{"compound": "fluorinated α-Al2O3(0001) with 10.2 F/nm²", "system": "ligand transfer F* + Zn(C2H5)2 → C2H5* + ZnF(C2H5), which hands C2H5 to a top Al atom (originally bonded to 2 O and 2 F), in-plane supercell area: 1.37 nm2", "method": "r2SCAN+rVV10", "remark": "the starting site has a lower form", "length of the new C-Al bond in the product [Å]": 1.92}
{"compound": "reaction chd* → cyclo[CH2CHCHCHCHCH]* + H* on Rh(111) precovered with 1.9 (MeCp) per nm²", "system": "1.57 nm² cell, chd: 1,3-cyclohexadiene", "method": "optB88-vdW//rev-vdW-DF2", "remark": "the same calculation in rev-vdW-DF2 missed its lab check on clean surfaces' barriers; the saddle is mainly another motion than the bond's breaking; the clean surface's cell may differ in width; the clean surface's value is doubtful", "energy of the transition state less that on the clean surface, both relative to the gas [eV]": 0.28}
{"compound": "clean m-HfO2(001)", "system": "C atom (in C5HF6O2; bonded to H and 2 C) of reacted hexafluoroacetylacetone (enol) (split into C5HF6O2 (on Hf and O) and H (on O)), surface coverage 0.95 nm⁻²", "method": "HSE06 ΔSCF on r2SCAN+rVV10 geometries", "remark": "not checked against measurements; the surface is metastable, as it has a lower form; other products may be lower", "core-level C 1s binding-energy shift (relative to C bonded to H and 2 C in gaseous Hhfac) [eV]": -2.29}
{"compound": "amorphous Ti60B15N25", "system": "melt-quenched", "method": "PBEsol", "remark": "some light atoms bonded to each other; a learned potential made the glass", "shortest distance from B to the nearest B [Å]": 1.65, "shortest distance from B to the nearest N [Å]": 1.45, "shortest distance from B to the nearest Ti [Å]": 2.09, "shortest distance from N to the nearest N [Å]": 2.45, "shortest distance from N to the nearest Ti [Å]": 1.90, "shortest distance from Ti to the nearest Ti [Å]": 2.34}